{"compound": "the reaction N2H4* → 2 NH2* on Ru(0001) precovered with 3.1 Me-amd per nm²", "system": "1.59 nm² cell, Me-amd: N,N'-dimethylacetamidinate", "method": "r2SCAN+rVV10//rev-vdW-DF2", "remark": "the same calculation in rev-vdW-DF2 missed its lab check on clean surfaces' barriers; the clean surface's cell may differ in width", "transition-state energy relative to that on the clean surface, both referenced to the gas phase [eV]": 1.17}
{"compound": "H2* + F* → HF* + H* on Rh(111) predosed to 11.9 F per nm²", "system": "slab area 1.01 × 10⁻¹⁴ cm² per cell", "method": "r2SCAN+rVV10//rev-vdW-DF2", "remark": "the same calculation in rev-vdW-DF2 missed its lab check on clean surfaces' barriers; the slab's lower magnetic state isn't used; it binds differently on the clean surface", "transition-state energy relative to that on the clean surface, both referenced to the gas phase [eV]": 1.55}
{"compound": "reaction Ni(EtCp)2* → Ni(cyclo[C(CHCH3)CHCHCHCH])(EtCp)* + H* on Ni/Si-terminated NiSi(111) precovered with 2.6 Si per nm²", "system": "slab area 1.54 × 10⁻¹⁴ cm² per cell", "method": "optB88-vdW//rev-vdW-DF2", "remark": "the same calculation in rev-vdW-DF2 missed its lab check on clean surfaces' barriers; the clean surface was searched harder than the layer", "transition-state energy relative to that on the clean surface, both referenced to the gas phase [eV]": 0.40}
{"compound": "reaction Mo(C6H6)(CO)3* + O* → Mo(CO)3* + cyclo[CH(O)CHCHCHCHCH]* on Mo(110) precovered with 9.1 O per nm²", "system": "slab area 1.75 × 10⁻¹⁴ cm² per cell", "method": "rev-vdW-DF2", "remark": "this method missed its lab check on clean surfaces' barriers; the path's real top is probably higher; only an estimate, as no saddle converged; the clean surface's cell may differ in width; the clean surface's value is doubtful", "transition-state energy relative to that on the clean surface, both referenced to the gas phase [eV]": 2.37}
{"compound": "fragmentation of adsorbed Si3H8 into adsorbed SiH3SiH2SiH2 and one hydrogen adatom on the Si-terminated (111) face of C54 TiSi2 precovered with iodine at an areal density of 5.9 atoms/nm²", "system": "slab area 1.36 × 10⁻¹⁴ cm² per cell", "method": "RPBE//rev-vdW-DF2", "remark": "the layer has a lower arrangement that the search missed; the layer rearranges into a higher form than its reference, and a lower one may exist; it binds differently on the clean surface", "transition-state energy relative to that on the clean surface, both referenced to the gas phase [eV]": 1.01}
{"compound": "reaction H2O2* → 2 OH* on Ir(111) precovered with 2.5 Me-amd per nm²", "system": "1.61 nm² cell, Me-amd: N,N'-dimethylacetamidinate", "method": "rev-vdW-DF2", "remark": "this method missed its lab check on clean surfaces' barriers; it binds differently on the clean surface; the clean surface's cell may differ in width", "transition-state energy relative to that on the clean surface, both referenced to the gas phase [eV]": -0.14}
{"compound": "the reaction WOF* → WF* + O* on Si-terminated tetragonal WSi2(112) precovered with 9.6 O per nm²", "system": "1.24 nm² cell", "method": "rev-vdW-DF2", "remark": "this method missed its lab check on clean surfaces' barriers; the layer has a lower arrangement that the search missed; the barrier may be too high, as the path starts above the reactants' lowest state; the saddle has no imaginary mode on a rigid slab; the surface itself rearranges; the layer rearranges into a higher form than its reference, and a lower one may exist; the search may have missed a lower arrangement of the layer; may include a further rebuilding of the surface; the barrier may be too low, as DFT didn't follow the whole path", "transition-state energy relative to that on the clean surface, both referenced to the gas phase [eV]": 0.89}
{"compound": "ScCl3* → ScCl2* + Cl* on Al/Sc-terminated Al3Sc(111) with 8.6 preadsorbed CH3 per nm²", "system": "slab area 1.16 × 10⁻¹⁴ cm² per cell", "method": "rev-vdW-DF2", "remark": "this method missed its lab check on clean surfaces' barriers; only an estimate, as no saddle converged; it binds differently on the clean surface", "transition-state energy relative to that on the clean surface, both referenced to the gas phase [eV]": 2.49}
{"compound": "reaction RuCp2* → Ru(Cp)* + (Cp)* on Al-terminated RuAl(100) precovered with 2.5 (Cp) per nm²", "system": "slab area 1.61 × 10⁻¹⁴ cm² per cell", "method": "r2SCAN+rVV10//rev-vdW-DF2", "remark": "the same calculation in rev-vdW-DF2 missed its lab check on clean surfaces' barriers; only an estimate, as no saddle converged; the clean surface's value is doubtful", "transition-state energy relative to that on the clean surface, both referenced to the gas phase [eV]": 0.98}
{"compound": "reaction H2* → 2 H* on Al-terminated Al3Ta(110) precovered with 3.6 N(CH3)2 per nm²", "system": "slab area 1.4 × 10⁻¹⁴ cm² per cell", "method": "RPBE//rev-vdW-DF2", "remark": "the saddle is mainly another motion than the bond's breaking; it binds differently on the clean surface", "transition-state energy relative to that on the clean surface, both referenced to the gas phase [eV]": -0.02}
{"compound": "the reaction SiH3CH3* → CH3* + SiH3* on Si-terminated NbSi2(10-12) precovered with 5.2 I per nm²", "system": "1.53 nm² cell", "method": "RPBE//rev-vdW-DF2", "remark": "the surface itself rearranges; the layer rearranges into a higher form than its reference, and a lower one may exist; a lower path, on which other bonds change too, may exist; the clean surface was searched harder than the layer; it binds differently on the clean surface", "transition-state energy relative to that on the clean surface, both referenced to the gas phase [eV]": 1.32}
{"compound": "SiF4(ads) → SiF3(ads) + F(ads) on Si-terminated IrSi(011), axes b < a < c, at an Si precoverage of 15.3 nm⁻²", "system": "slab area 1.57 × 10⁻¹⁴ cm² per cell", "method": "optB88-vdW//rev-vdW-DF2", "remark": "the same calculation in rev-vdW-DF2 missed its lab check on clean surfaces' barriers; the surface itself rearranges; the layer is metastable; DFT didn't follow the whole path; it binds differently on the clean surface", "transition-state energy relative to that on the clean surface, both referenced to the gas phase [eV]": -0.03}
{"compound": "the reaction MoCl4* → MoCl3* + Cl* on Si-terminated Mo3Si(110) precovered with 5.9 I per nm²", "system": "1.35 nm² cell", "method": "r2SCAN+rVV10//rev-vdW-DF2", "remark": "the same calculation in rev-vdW-DF2 missed its lab check on clean surfaces' barriers; it binds differently on the clean surface", "transition-state energy relative to that on the clean surface, both referenced to the gas phase [eV]": 3.35}
{"compound": "reaction Ni(EtCp)2* → Ni(EtCp)* + (EtCp)* on Al/Ni-terminated NiAl(110) precovered with 4.9 C2H5 per nm²", "system": "slab area 1.64 × 10⁻¹⁴ cm² per cell", "method": "RPBE//rev-vdW-DF2", "remark": "only an estimate, as no saddle converged; the clean surface's value is doubtful", "transition-state energy relative to that on the clean surface, both referenced to the gas phase [eV]": 2.01}
{"compound": "reaction Ti(N(CH3)2)2Cl2* → Ti(N(CH3)2)2Cl* + Cl* on Al-terminated γ-TiAl(110) precovered with 5.8 C2H5 per nm²", "system": "slab area 1.37 × 10⁻¹⁴ cm² per cell", "method": "RPBE//rev-vdW-DF2", "remark": "the barrier may be too high, as the path starts above the reactants' lowest state; the surface itself rearranges; may include the slab's own magnetism; the program warned about an electronic state; the layer rearranges into a higher form than its reference, and a lower one may exist; may include a further rebuilding of the surface; it binds differently on the clean surface", "transition-state energy relative to that on the clean surface, both referenced to the gas phase [eV]": 2.59}
{"compound": "elementary step CH3CH(CH2)CH3* → CH3C(CH2)CH3* + H* on the Al-terminated (001) surface of θ-phase CuAl2 at a preadsorbed N coverage of 8.2 nm⁻²", "system": "slab area 1.46 × 10⁻¹⁴ cm² per cell", "method": "optB88-vdW//rev-vdW-DF2", "remark": "the same calculation in rev-vdW-DF2 missed its lab check on clean surfaces' barriers; the layer has a lower arrangement that the search missed; the surface itself rearranges; the layer rearranges into a higher form than its reference, and a lower one may exist; the search may have missed a lower arrangement of the layer; may include a further rebuilding of the surface", "transition-state energy relative to that on the clean surface, both referenced to the gas phase [eV]": -0.16}
{"compound": "the reaction AlI3* → AlI2* + I* on Al-terminated Al3Ti(110) precovered with 3.6 CH3CH(CH3)O per nm²", "system": "1.4 nm² cell", "method": "optB88-vdW//rev-vdW-DF2", "remark": "the same calculation in rev-vdW-DF2 missed its lab check on clean surfaces' barriers; the saddle has no imaginary mode on a rigid slab; the layer rearranges into a higher form than its reference, and a lower one may exist", "transition-state energy relative to that on the clean surface, both referenced to the gas phase [eV]": 1.36}
{"compound": "AlH(CH3)2* → AlH(CH3)* + CH3* on the (110) face of IrAl, Al/Ir-terminated, with 9.8 F nm⁻² preadsorbed", "system": "slab area 1.02 × 10⁻¹⁴ cm² per cell", "method": "r2SCAN+rVV10//rev-vdW-DF2", "remark": "the same calculation in rev-vdW-DF2 missed its lab check on clean surfaces' barriers; the layer has a lower arrangement that the search missed; the saddle has no imaginary mode on a rigid slab; the surface itself rearranges; the layer rearranges into a higher form than its reference, and a lower one may exist; the search may have missed a lower arrangement of the layer; may include a further rebuilding of the surface; the clean surface was searched harder than the layer; the clean surface's value is doubtful", "transition-state energy relative to that on the clean surface, both referenced to the gas phase [eV]": -1.49}
{"compound": "dissociation of adsorbed Rh(CH2CHCH2)(CO)2 into adsorbed Rh(CH2CHCH2)(CO) and CO on mixed Al/Rh-terminated RhAl(110) precovered with 15.8 aluminum atoms per nm²", "system": "slab area 1.01 × 10⁻¹⁴ cm² per cell", "method": "optB88-vdW//rev-vdW-DF2", "remark": "the same calculation in rev-vdW-DF2 missed its lab check on clean surfaces' barriers; the surface itself rearranges; it binds differently on the clean surface", "transition-state energy relative to that on the clean surface, both referenced to the gas phase [eV]": 0.93}
{"compound": "the reaction Si2Cl6* → 2 SiCl3* on Si-terminated tetragonal MoSi2(112) precovered with 4.8 I per nm²", "system": "1.24 nm² cell", "method": "rev-vdW-DF2", "remark": "this method missed its lab check on clean surfaces' barriers; the barrier may be too high, as the path starts above the reactants' lowest state; the surface itself rearranges; the layer rearranges into a higher form than its reference, and a lower one may exist; the clean surface's value is doubtful", "transition-state energy relative to that on the clean surface, both referenced to the gas phase [eV]": 2.31}
{"compound": "the reaction Co(iPr-amd)2* → Co(CH3CH(CH3)NC(CH2)NCH(CH3)CH3)(iPr-amd)* + H* on Si-terminated CoSi2(111) precovered with 6.1 H per nm²", "system": "1.49 nm² cell, iPr-amd: N,N'-diisopropylacetamidinate", "method": "r2SCAN+rVV10//rev-vdW-DF2", "remark": "the same calculation in rev-vdW-DF2 missed its lab check on clean surfaces' barriers; the clean surface was searched harder than the layer; may be bound too weakly, as this method favours another spin", "transition-state energy relative to that on the clean surface, both referenced to the gas phase [eV]": 0.76}
{"compound": "reaction Si2Cl6* → SiCl2SiCl3* + Cl* on Si-terminated PtSi(011) (axes b < a < c) precovered with 5.7 Cl per nm²", "system": "slab area 1.58 × 10⁻¹⁴ cm² per cell", "method": "r2SCAN+rVV10//rev-vdW-DF2", "remark": "the same calculation in rev-vdW-DF2 missed its lab check on clean surfaces' barriers; the surface itself rearranges; DFT didn't follow the whole path; it binds differently on the clean surface", "transition-state energy relative to that on the clean surface, both referenced to the gas phase [eV]": 2.25}
{"compound": "the reaction SiHCl3* → SiHCl2* + Cl* on Co/Si-terminated CoSi(100) precovered with 3.4 CO per nm²", "system": "1.17 nm² cell", "method": "rev-vdW-DF2", "remark": "this method missed its lab check on clean surfaces' barriers; only an estimate, as no saddle converged; the clean surface's value is doubtful", "transition-state energy relative to that on the clean surface, both referenced to the gas phase [eV]": -0.10}
{"compound": "the reaction Ni(CH2CHCH2)(Cp)* → Ni(CH2CCH2)(Cp)* + H* on Si-terminated NiSi2(111) precovered with 5.2 CH3 per nm²", "system": "1.15 nm² cell", "method": "RPBE//rev-vdW-DF2", "remark": "DFT didn't follow the whole path; the clean surface's value is doubtful", "transition-state energy relative to that on the clean surface, both referenced to the gas phase [eV]": 2.78}
{"compound": "the reaction CH2CHCH2* → CH2CHCH* + H* on Ni-terminated δ-Ni2Si(100) (axes b < a < c) precovered with 11.5 Si per nm²", "system": "1.05 nm² cell", "method": "optB88-vdW//rev-vdW-DF2", "remark": "the same calculation in rev-vdW-DF2 missed its lab check on clean surfaces' barriers; the barrier may be too high, as the path starts above the reactants' lowest state; the surface itself rearranges", "transition-state energy relative to that on the clean surface, both referenced to the gas phase [eV]": -0.14}